Calculated properties

Zn$_2$Si$_2$AsP$_3$ (space group C2, No. 5), O$_{P}$, 4c site (0.25, 0.76, 0.27), most favorable growth conditions for this defect by r²SCAN with HSE06 band edges -> formation energy (charge +1, Fermi level at VBM) 1.07 eV, formation energy (charge 0, Fermi level at VBM) 2.73 eV, formation energy (charge -1, Fermi level at VBM) 3.98 eV
KNaSmTaO$_5$ (space group P4/nmm, No. 129), Mg$_{Na}$, in the growth limit that most favours this defect by r²SCAN with HSE06 band edges -> defect formation energy at mid-gap -0.89 eV